First-principles data

Compound	Symmetry	Theory	Result
Sn2GeSSe5	P3m1	DFT-LDA	cell volume per atom 23 Å³ per atom
NbFeP	F-43m	DFT (PBEsol)	wavenumber of the lowest-lying optical phonon at the Brillouin zone centre (negative if imaginary) 296.8 cm^-1; birefringence Δn (ne − no) 0.000